Computed values

r2SCAN+rVV10 gives tetragonal Ba3In2O6(001)/cubic Li3NbO4(100) an interfacial work of separation of 0.98 J/m2, a minimum interfacial distance of 1.87 Å and an interfacial dipole energy of -1.06 eV.

r2SCAN with HSE06 band edges predicts that the InP(100)–CoGa interface (remark: this method failed a lab check: a barrier's change between two contacts on one III–V crystal; this method failed a lab check: a barrier's change between two nitrides or other such compounds on Si or Ge) has a φBn of 0.39 eV and a φBp of 0.94 eV.

r2SCAN+rVV10 predicts that single-layer arsenene in contact with VS2 has a rigid work of separation of 0.290 J/m2, an interfacial spacing of 3.268 Å, a contact work function of 5.675 eV and an E_vac(with sheet) − E_vac(without sheet) of -0.528 eV.

r2SCAN with HSE06 band edges predicts that the 6H-SiC(000-1)–ZrAl3 interface (remark: this method failed its lab check) has a φBn of 2.05 eV and a φBp of 0.86 eV.

HSE06 predicts that a film of tetragonal InGaP2(001) [zincblende (100)] on cubic AlAs(100), fit 2 (remark: not checked against measurements) has a valence band offset Ev(InGaP2) − Ev(AlAs) of 0.15 eV and a conduction band offset Ec(InGaP2) − Ec(AlAs) of -0.03 eV.

r2SCAN+rVV10 gives Au(111) deposited on Pt2Si(100) an interfacial work of separation of 2.37 J/m2, a Wad (capped at 2γ_metal) of 2.37 J/m2, a θc of 20 ° and an interfacial separation of 2.28 Å.

r2SCAN+rVV10 predicts that monoclinic Cu2SiS3(010)/orthorhombic Y3TaO7(100) has an interfacial work of separation of 1.13 J/m2, a minimum interfacial distance of 1.64 Å and an interfacial dipole energy of 2.16 eV.

r2SCAN+rVV10 with HSE06 band edges predicts that Pm-3m ErMg(110) on Fm-3m KCl(100) (remark: this method failed a lab check: a barrier's change between two metals on one substrate; 4f levels left out) has a φBn of 1.07 eV and a φBp of 5.53 eV.

r2SCAN with HSE06 band edges gives the InGaP2(001)–CoSi interface (remark: this method failed a lab check: a barrier's change between two contacts on one III–V crystal; this method failed a lab check: a barrier's change between two nitrides or other such compounds on Si or Ge) a φBn of 0.87 eV and a φBp of 0.86 eV.

HSE06 gives indium replacing silicon at the interface between TiSi(001) and Si(111) (1.95×10¹⁴ per cm²) (remark: a nearly equal site gives another shift; the contact is strongly strained; an idealized interface; the same calculation in r2SCAN failed its lab check) an E(Si site, interior of Si) − E(main interface site) of 1.03 eV, a relative energy (Si site in the 3rd Si atomic layer vs. main interface site) of 0.61 eV, an E_rel (substitutional, Si atomic layer 2, main interface site = 0) of 0.00 eV, an E(Si site, 1st atomic layer of Si) − E(main interface site) of 0.14 eV and an energy for Si-site substitution in the TiSi interior with respect to the main interfacial site of 1.00 eV.

HSE06 gives a film of cubic ZnS(110) on tetragonal Ga2AsP(112) [zincblende (110)], fit 2 (remark: not checked against measurements) a valence band offset Ev(ZnS) − Ev(Ga2AsP) of -1.40 eV and a conduction band offset Ec(ZnS) − Ec(Ga2AsP) of 0.24 eV.

r2SCAN+rVV10 gives cubic AuZn(100)/tetragonal Sr2TiO4(001) (remark: this method failed a lab check: work of separation) an interfacial work of separation of 1.25 J/m2.

r2SCAN+rVV10 predicts that cubic MgPd(100)/trigonal BaMg2Bi2(10-11) has a minimum interfacial distance of 2.50 Å and an interfacial dipole energy of 1.35 eV.

a dielectric-dependent hybrid+SOC predicts that the junction between β-Al0.5In0.5GaO3 and β-Al0.5In0.25Ga1.25O3 on a (010) β-Ga2O3 substrate has a conduction band offset Ec(β-Al0.5In0.25Ga1.25O3) − Ec(β-Al0.5In0.5GaO3) of 0.346 eV, a calculated bandgap of β-Al0.5In0.5GaO3 of 4.691 eV and a calculated bandgap of β-Al0.5In0.25Ga1.25O3 of 5.172 eV.

a dielectric-dependent hybrid+SOC gives SrHf0.25Sn0.75O3/KTaO3 on SrZrO3(001) (remark: this method failed a lab check: barrier for electrons) a conduction band offset Ec(KTaO3) − Ec(SrHf0.25Sn0.75O3) of -0.938 eV.

r2SCAN with HSE06 band edges gives the Si(100)–ErSi interface, with Pt segregation (remark: this method failed its lab check; 4f levels left out) a φBn of 0.53 eV and a φBp of 0.59 eV.